Calculated properties

Sr3Sn2O7 in Cmcm, As substituting for O (site 1 of 4), 1 in 28 / r2SCAN / a: 20.89 Å / b-axis length: 5.879 Å / c: 5.759 Å / mean distance between the dopant and its 2 nearest neighbours: 2.456 Å / relative change in mean atomic volume: 3.781 %
tetragonal NiNa2H4 in I4/mmm, #139, Pd substitutional on Ni (Pd_Ni), 1 in 9 / r2SCAN / substitutional energy: -0.29 eV
CdSiP2 chalcopyrite, Ru substitutional on Cd (Ru_Cd), 1 in 8 / WC (remark: doubtful: it includes the strain energy of another functional's geometry) / substitutional energy: 1.22 eV
CsK3Ac4Cl16 in R-3m / HSE06 / mixing enthalpy with respect to Fd-3m KAcCl4 and Fd-3m CsAcCl4: -0.216 meV/atom
LaIr2GeSi in I4mm, (100) surface, 12.4 Å film / HSE06 / vacuum work function: 4.25 eV
tetragonal BaLi2SiTe4 (100) surface in I-42m, #121, 7.5 Å film / r2SCAN+SOC (remark: doubtful: it includes the strain energy of another functional's geometry) / surface energy: 0.30 J m⁻²
orthorhombic Sr2ZnPBi (110) surface in Cmc21, #36, 8.5 Å film / MVS / electron affinity (EA): 1.53 eV
rhombohedral CuSiAsS in R3m, #160 / HSE06 / calculated min. direct gap: 1.307 eV / direction-averaged hole mass m_h (harmonic mean): 0.373 mₑ
orthorhombic Au2NiLa in Cmcm, #63 / rev-vdW-DF2 / DOS near E_F (about ±0.2 eV): 0.531 states/eV per atom
trigonal Mo2W4Ta3 in P-3m1, #164, neutral Ta-on-W antisite (Ta_W) (next to 3 Mo, 4 Ta and 1 W), 36-atom cell / HSE06 / DOS near E_F (about ±0.4 eV): 0.455 states/eV per atom
trigonal W2NiCoP4 in P-3m1, #164, neutral Ni-on-Co antisite (Ni_Co), 32-atom cell / PBEsol / DOS near E_F (about ±0.4 eV): 0.307 states/eV per atom
monoclinic NiPd3Fe4 in C2/m, #12 / PBEsol / calculated E_g: 0.00 eV